First-principles data

When a Ga atom (bonded to 4 O; 3.15 Å from the defect) at interstitial H (charge -1; as H on metal; nearest metals Ga at 1.6 Å, In at 1.9 Å, Zn at 2.7 Å, Zn at 3.0 Å and Ga at 3.2 Å) in amorphous multicomponent oxide with In, Ga and Zn cations in a mole ratio of 2:1:3 is calculated with r2SCAN (remark: such values missed their lab check; a learned potential made the glass; usually not the lowest form at this charge), the quadrupole coupling C_Q of ⁷¹Ga is 17.6 MHz and the field-gradient asymmetry η is 0.60.
When Gd- and F-doped o-HfO2 (Pca2₁), Gd on 6.25% of cation sites and F on 3.12% of anion sites (stress-free, one quasi-random Hf30Gd2O62F2 cell, uniform polarization reversal with oxygen crossing the cation planes, through Pbcm) is calculated with HSE06 on r2SCAN+rVV10 geometries (remark: 4f levels left out), the calculated band gap (at the transition state) is 5.8 eV.
We ran HSE06 on Fe incorporated on the Ta sublattice (Fe_Ta) in ferroelectric LiTaO3 [R3c] (with the pure elements as reservoirs) (remark: a hybrid suits this metal reservoir poorly; not checked against measurements) and found that its formation energy with Fermi level at valence band top (charge -3) is 15.99 eV.
We ran r2SCAN ΔSCF on an In atom (neighbours O at 2.10, 2.11, 2.16, 2.20, 2.40 and 2.48 Å; nearest metal Ga at 2.86 Å) in amorphous multicomponent oxide with In, Ga and Zn cations in a mole ratio of 1:1:4 (defect-free, quenched sample 6) (remark: not checked against measurements; a learned potential made the glass) and found that its core-level In 3d binding-energy shift (relative to its element's mean in the defect-free film) is -0.20 eV.
When atomically adsorbed hydrogen on I-covered RuAl(100) (Al-terminated, initial I coverage 3.7 per nm²) (1.07 nm² cell) is calculated with optB88-vdW//rev-vdW-DF2 (remark: the same calculation in rev-vdW-DF2 missed its lab check on clean surfaces), the formation energy (against H2(g)) is -0.13 eV and the change in adsorption energy from the clean surface (positive if weaker) is 0.12 eV.
When SiBr2Cl* → SiBr2* + Cl* on the Mo/Si-terminated (110) surface of tetragonal MoSi2 is calculated with harmonic transition-state theory on RPBE//rev-vdW-DF2 (remark: the saddle has no imaginary mode on a rigid slab), the log10 of the forward rate constant in s⁻¹ (200 °C) is 9.6, the log10 of the forward rate constant in s⁻¹ (300 °C) is 10.1, the log10 of the forward rate constant in s⁻¹ (400 °C) is 10.5 and the log10 of the backward rate constant in s⁻¹ (300 °C, per site at unit coverages) is 8.3.
We ran DD-PBE0 on r2SCAN geometries on interstitial Rh in amorphous As2Se3 (charge +2, Fermi level at mid-gap, mean over cells' lowest sites) (remark: not checked against measurements; a learned potential made the glass; the guest binds to a flaw of the glass in some cells; charge or spin leaves the guest in some cells) and found that its solution energy (against a free Rh atom) is -4.80 eV.
We ran r2SCAN with a full core hole on an O atom (neighbours Zn at 1.95 Å (which has 4 O), Ga at 1.97 Å (4 O), Zn at 2.00 Å (4 O), Ga at 2.01 Å (4 O); 2.06 Å from the defect) at an O vacancy (charge +2; the missing O was bonded to 1 Ga and 2 Zn; nearest metals Ga at 1.8 Å, Zn at 2.1 Å, Zn at 2.2 Å, Ga at 3.2 Å and Zn at 3.5 Å) in a-Ga-Zn-O (cation ratio Ga:Zn = 1:1) (remark: such values missed their lab check; a learned potential made the glass) and found that its shift of the onset of the O K-edge absorption (relative to the same atom without the defect) is 1.18 eV and its shift of the centroid of the O K-edge absorption (relative to the same atom without the defect) is -0.08 eV.